Compound; Space group; System; Functional; Remark; Shortest Nb-N distance (among the unstrained crystal's neighbours, at the highest stress) [Å]; Longest Nb-N distance (among the unstrained crystal's neighbours, at the highest stress) [Å]
NbN; Fm-3m; in compression along [100], other stresses relaxed; r2SCAN meta-GGA; in r2SCAN the structure is unstable, or nearly so, even before it's strained; 1.69; 2.47